Simulation summary

At the DD-PBE0 level, K$_2$MgSnS$_4$ in I-42m, tetragonal (in the K$_2$MgGeS$_4$ lattice) shows a calculated band gap of 4.4 eV.
At the r2SCAN+D3(BJ) level, rock salt TiN (+1% (001) biaxial strain) shows a resistivity times mean free path, ρλ (in the basal plane) of 6.097 10⁻¹⁶ Ω m², a resistivity times mean free path, ρλ (along c) of 5.961 10⁻¹⁶ Ω m², an energy relative to the unstrained cell of 4.250 meV/atom and a mean in-plane stress, positive in tension of 6.938 GPa.
At the SevenNet-0 (machine-learned potential) level, CsRb$_2$SbF$_6$ in R3, rhombohedral shows a volume of 23 Å³/atom.
At the LAK level, TaW2Mo in F-43m shows a volume of 17 Å³/atom.